Computed values

Formula, Space group, System, Theory, Remark, Result, experiment
R8 germanium, -, "Al_Ge center (site 1 of 2), 1 out of 32", DFT-PBE, -, density of electronic states g(E) within roughly 0.4 eV on either side of the Fermi level 0.186 states/eV per atom, -
tetragonal La2PbS4, "I-42d, no. 122", "Al_Pb center, 1 out of 4", DFT-PBE, -, mean distance between the dopant and its 8 nearest neighbours 2.980 Å; volume change per atom 5.028 %, -
tellurium (Te), -, "(0001) slab, ≈12 Å thick, Te → S substitution at the outermost Te sites", PW91, doubtful, density of electronic states g(E) within roughly 0.2 eV on either side of the Fermi level 0.104 states/eV per atom, -
wurtzite zinc sulfide(10-10), "P63mc, no. 186", film 16.2 angstroms in thickness, revPBE+D3, -, E_vac − E_CBM 3.3 eV, ZnS (phase not stated): electron affinity = 4 eV
ZrSnS4, Imma, -, SevenNet-l3i5 (machine-learned potential), -, mean atomic volume 24 Å³/atom, -
BiSb3S3Te3, -, "neutral Vac_S center (next to 2 Bi and 1 Sb) in a sheet, 20-site supercell", DFT (r2SCAN), doubtful, E_vac − E_VBM 5.1 eV, -
orthorhombic ytterbium dihydride (YbH2), "Pnma, no. 62", "(1 0 0) slab, film 11.3 angstroms in thickness", hybrid DFT (HSE06), 4f levels left out, calculated bandgap energy 4.1 eV, -
Li2AgCd, F-43m, "(100) surface, 4.6 Å film", DFT-PBEsol, -, calculated bandgap energy 0.0 eV, -
monoclinic Sn2PbSiGe4, "Pm, no. 6", "Bi_Sn center (next to 4 Ge), 12.5% Bi substitution", DFT (r2SCAN), -, lattice parameter along the a axis 7.042 Å; length of lattice vector b 4.286 Å; lattice parameter c 7.375 Å; mean distance between the dopant and its 4 nearest neighbours 2.759 Å; volume change per atom 1.198 %, -
orthorhombic Li2SbNbO6(0 1 0), "Amm2, no. 38", film 6.6 angstroms in thickness, PW91, -, E_vac − E_CBM 5.6 eV, -
monoclinic W3S5Te, "Cm, no. 8", -, PBE+D3(BJ), -, formation energy from the elements -0.8 eV atom⁻¹, -
tetragonal Ta4WC5(1 0 0), "I4/m, no. 87", film 7.1 angstroms in thickness, DFT-PBE, -, WF 3.8 eV, -
chalcopyrite cadmium tin arsenide(1 1 0), "I-42d, no. 122", film 4.3 angstroms in thickness, PET-OMAD-S (machine-learned potential), -, specific surface energy 0.5 J m-2, -
SnSSe, P-3m1, "I substituting for Se, 1 in 8", PBE+D3(BJ), doubtful, substitutional energy -0.1 eV, -
Mo, Im-3m, "(110) surface, 8.8 Å film", revPBE, doubtful: it includes the strain energy of another functional's geometry, specific surface energy 2.7 J m-2, Mo (Im-3m): mean surface energy = 1.96 J/m² (solid at melting point)
orthorhombic Cr2MoSi, "Ama2, no. 40", -, DFT-PBEsol, doubtful: it includes the strain energy of another functional's geometry, excess enthalpy over a mechanical mixture of Pm-3n Cr3Si and Pm-3n Mo3Si 51.87 meV/atom, -
rhombohedral ordered YGa0.5In0.5N2(11-20), "R-3m, no. 166", film 8.4 angstroms in thickness, DFT-PBEsol, -, calculated bandgap energy 0.8 eV, -
monoclinic Hf2CN(0 1 0), "C2/m, no. 12", film 8.1 angstroms in thickness, DFT-PBE, doubtful, density of electronic states g(E) within roughly 0.2 eV on either side of the Fermi level 0.349 states/eV per atom, -
ZrTiSe4, P2/m, "sheet, 3 layers", DFT (LDA), doubtful, density of electronic states g(E) within roughly 0.2 eV on either side of the Fermi level 0.186 states/eV per atom, -
monoclinic ordered Zn0.75Cd0.25Te0.25Se0.5S0.25, "Cm, no. 8", -, DFT (r2SCAN), -, mean atomic volume 25 Å³/atom, -
fcc gallium, -, -, DFT-PBE, -, calculated bandgap energy 0.0 eV, "Ga (phase not stated): band gap = 0 eV (a metal, no gap)"
trigonal TaWS2Se2, "P3m1, no. 156", "P_Se center (site 1 of 4), 1 out of 12", PET-OMat-S (machine-learned potential), doubtful: it includes the strain energy of another functional's geometry, substitutional energy 1.2 eV, -
Ga2AlP2Sb, -, "(11-20) film, about 8 Å thick (on the ordered crystal's own axes)", DFT-PBEsol, -, E_vac − E_CBM 4.2 eV, -
monoclinic ordered W0.5Mo0.5O3, "Pm, no. 6", "neutral Vac_O center (site 1 of 6), 32-atom supercell, elemental reference states", r²SCAN+rVV10, doubtful: it includes the strain energy of another functional's geometry, defect formation enthalpy ΔH_f 2.9 eV, -
TiAsCl, P3m1, -, r²SCAN+rVV10, -, mean atomic volume 22 Å³/atom, -
monoclinic Te2S, "C2, no. 5", "P_Te center, 1 out of 16", PBE+D3(BJ), -, calculated largest gap near E_F 0.208 eV; calculated E_LUMO − E_HOMO 0.000 eV, -
HfZrSiGe, Pmn21, -, DFT-PBEsol, -, density of electronic states g(E) within roughly 0.2 eV on either side of the Fermi level 0.216 states/eV per atom, -
trigonal InGaAlAs3(11-20), "P3m1, no. 156", film 4.1 angstroms in thickness, DFT (r2SCAN), -, specific surface energy 0.5 J m-2, -
tetragonal tantalum arsenide (TaAs), "I41md, no. 109", -, DFT-PBE, -, mean atomic volume 18 Å³/atom, -
zinc-blende SiGe, F-43m, "(110) surface, 3.9 Å film, hydrogen-capped", DFT-PBEsol, -, E_vac − E_VBM 5.0 eV, -
InAl3O6, R3, -, DFT (LDA), -, CBM effective mass 0.38 m0, -
rock-salt hafnium nitride(0 0 1), -, film 6.8 angstroms in thickness, DFT-PBEsol, -, density of electronic states g(E) within roughly 0.2 eV on either side of the Fermi level 0.324 states/eV per atom, -